monoclinic Mg4ZnS2Te2Se (Cm) by BEEF-vdW → CBM effective mass 0.20 m_e
Ni2In3 (P-3m1) by PBEsol → frequency of the lowest Γ-point optical mode (negative values denote imaginary frequencies) 111.0 cm^-1
cubic Sc3InN4 (Pm-3m) by HSE12s → calculated energy gap 1.54 eV
CdSiTeO6 (P312) by r2SCAN0 → cell volume per atom 11.2 Å³/atom
monoclinic Ba2N2F (C2/c), +2% biaxial strain in the (001) plane by r2SCAN → cell volume per atom 20.4 Å³/atom
tetragonal Rb2AsOF5 (I4mm), -0.5% biaxial strain in the (110) plane by SevenNet-l3i5 (machine-learned potential) → energy difference ΔE with respect to the unstrained lattice 0.070 meV per atom, average of the two in-plane principal stresses (tension taken as positive) -0.117 GPa
Nb2Ge3 (I4/mmm) by r2SCAN → ρλ product along [001] 12.43 10⁻¹⁶ Ω m²
monoclinic LiCuGa2Se2S2 (C2) by r2SCAN → calculated energy gap 1.24 eV
tetragonal Sc2GaAlN4 (P4/mmm), at 2.5 GPa by PBEsol → cell volume per atom 10.0 Å³/atom
rhombohedral SrThCl6 (R-3), +1.5% shear strain between [11-20] and [0001] by r2SCAN (remark: without LO-TO splitting) → ω_max(Γ) 302 cm^-1
rhombohedral Hf2GaN (R-3m) by r2SCAN+D3(BJ)-ATM → density of electronic states g(E) within roughly 0.2 eV on either side of the Fermi level 0.337 states/eV per atom, average Fermi velocity 5.654 10⁵ m/s
monoclinic Ag2PbI4 (C2/m) by PBEsol → VRH shear modulus G 4.13 GPa, Young's modulus E in the Hill approximation 11.29 GPa, polycrystalline Poisson's ratio ν (Hill average) 0.367, longitudinal wave velocity of the polycrystalline aggregate 1.809 km/s, shear sound speed (polycrystalline) 0.830 km/s